In4GaP4Bi (R3m), -3% biaxial strain in the (0001) plane; PET-MAD-S 1.6 (machine-learned potential); elastic strain energy 17.07 meV per atom; average in-plane stress (tensile positive) -3.446 GPa
Ga6P2AsSb3 (P3m1), (0001) biaxial strain, ε = +1%; MS-B86bl; elastic strain energy 2.431 meV per atom; average in-plane stress (tensile positive) 1.493 GPa